DFT results

crystal  symmetry  system  functional  result
orthorhombic Ag2SiTe3  #44  -  r2SCAN+rVV10  net moment 0.0 μB/atom
rhombohedral Mg3Ga2Se6  #146  -  r2SCAN+rVV10  energy of formation -1.1 eV/atom
Ca10(PO4)6Se  P-3  -  diffusion Monte Carlo on cohesion (with LDA's fixed nodes)  cohesive energy by diffusion Monte Carlo 5.79 eV per atom
tetragonal silver thioarsenate  #121  -  HSE06  energy of formation -0.2 eV/atom
tetragonal CuAlSnSe4  #82  -  r2SCAN+rVV10  shear modulus 24 GPa; Young's modulus 60 GPa
cubic RbSrBO3  #198  -  r2SCAN  net moment 0.0 μB/atom
orthorhombic Mn5Ir  #65  double counting: fixed, bands: r2scan, kelvin: 600  r2SCAN+DMFT at 600 K with a fixed double counting  magnetic ions' share of the states at the poorer edge of the gap by DMFT, taken as 0 if there is no gap or a wide band sets it 0.00 %; mean lasting moment of the Mn atoms by DMFT 2.77 μB
tetragonal DyScSb  #129  -  r2SCAN  ratio of the density of states at the Fermi level to its mean on the emptier side 0.94; mean density of states on the emptier side 0.67 per eV per atom